Computed values

HSE06 predicts that PbAlMn2 [I4mm] (lattice fixed to that of Mn2AlGe) has a density of states within about 0.2 eV of the Fermi level of 0.252 states/eV per atom and a mean Fermi velocity of 3.772 10⁵ m/s.

HSE06 predicts that chalcopyrite ZnSnP2 [I-42d] (+2% biaxial strain in the (001) plane) has a calculated smallest direct gap of 1.548 eV. When unstrained ZnSnP2 (chalcopyrite, I-42d) is measured, the band gap is 1.66 eV (at Γ).

PBEsol+DMFT gives HfRu2Si2 [I4/mmm] a largest lasting moment of a d shell in the paramagnet of 0.013 μB, a largest instantaneous moment of a d shell of 1.411 μB and a mass enhancement of the quasiparticles of 1.064.

HSE06 gives Co2RuScC [P4/mmm] (+1% biaxial strain parallel to (001)) a density of states within about 0.2 eV of the Fermi level of 0.294 states/eV per atom, a spin polarisation near the Fermi level of 35.78 % and a largest spin moment on one atom of 1.762 μB.

r2SCAN+rVV10 gives Mn2FePd [Pmm2] (at 4 GPa) a spin polarisation near the Fermi level of -50.47 % and a largest spin moment on one atom of 3.904 μB.

MACE-MPA-0 (machine-learned potential) predicts that Pt3IrSi8 [Pm-3m] has a lowest optical phonon at the zone centre (negative if imaginary) of 74.87 cm⁻¹.

MACE-MPA-0 (machine-learned potential) gives CuRuHfSi2 [I-4m2] (+0.75% biaxial strain parallel to (001)) (remark: without LO-TO splitting) a highest zone-center phonon of 467 cm-1.

LDA gives HfZrS4 [C2/m] (-4.5% uniaxial strain along [010], other dimensions held) an energy relative to the unstrained cell of 22.20 meV/atom and a uniaxial stress, positive in tension of -7.630 GPa.